{"formula": "Zr3Co4Ge2Si2", "sg": "Immm, no. 71", "case": "neutral Co antisite on the Ge site, 33 atoms per supercell, pure elements as reference", "xc": "HSE06", "remark": "doubtful: it includes the strain energy of another functional's geometry", "defect formation enthalpy ΔHf [eV]": 3.02}